Simulation summary

Compound & Case & Theory & Remark & Binding energy (positive if bound) relative to interstitial H 3.8 Å into the amorphous HfO2 (Fermi level at the VBM of amorphous HfO2) [eV] \\
\hline
near-interfacial V_O defect with one H atom added, a-HfO2 on a-SiO2 & at a depth of 2.7 Å in amorphous HfO2 from interface 1 & r²SCAN & one site in one model; includes a wider rearrangement of the stack; a lower structure may be missing; the passivant doesn't stay bonded at the defect; a nearby site is lower; a lower state of another sort isn't counted; not checked against measurements & -0.89 \\